orthorhombic Ca2Ni3Si5 (calcium nickel silicide) (Ibam, #72) | r2SCAN meta-GGA | optical absorption per unit volume of a small spherical particle in water between 400 and 700 nm 19 μm²/μm³ | optical absorption per unit volume of a small spherical particle in water between 700 and 1350 nm 7.0 μm²/μm³
KNa2MnBr6 (P1) | HSE06 hybrid DFT | calculated band gap Eg 1.14 eV
tetragonal Ti2CrRu intermetallic (P4/mmm, #123) | r2SCAN meta-GGA | ε2 at 0.5 eV excluding the intraband (Drude) term 48 | ε2 at 0.75 eV excluding the intraband (Drude) term 20 | ε2 at 1 eV excluding the intraband (Drude) term 7.7 | ε2 at 1.25 eV excluding the intraband (Drude) term 12 | ε2 at 1.5 eV excluding the intraband (Drude) term 18 | ε2 at 2 eV excluding the intraband (Drude) term 27
LaMg2SnSi (I4mm) | r2SCAN meta-GGA | average interband dielectric loss factor ε″ over the 800–2500 nm band 23
orthorhombic BaPdPt intermetallic (Imma, #74) | r2SCAN meta-GGA | bulk modulus B0 98 GPa
trigonal MoS2Se4W2 (P3m1, #156) | r2SCAN+rVV10 | mass density 7.64 g/cm^3
hexagonal AsBa3Na3Sb2 (P-62m, #189) | r2SCAN+rVV10 | energy above the convex hull 15 meV/atom | cohesive energy Ec 3.14 eV per atom | mass density 4.41 g/cm^3 | formation energy with SOC -1.059 eV per atom
monoclinic La3NOSe2 (C2/m, #12) | r2SCAN+SOC | valence-band spin splitting 0.00 meV | valence-band linear Rashba/Dresselhaus spin-splitting coefficient 0.00 eV Å | conduction-electron spin splitting 0.00 meV | CB spin-splitting coefficient α 0.00 eV Å